Compound, Symmetry, Method, Minimum optical phonon frequency ω_min at the Γ point (imaginary modes negative) [cm⁻¹]
CrNiN2, No. 122, SevenNet-l3i5 (machine-learned potential), -105.8
La6CO5, No. 12, MACE-MPA-0 (machine-learned potential), 85.52
ZrNi2In5, I4/mmm, SevenNet-l3i5 (machine-learned potential), 16.43
TiIr2In, No. 123, MACE-MPA-0 (machine-learned potential), 55.73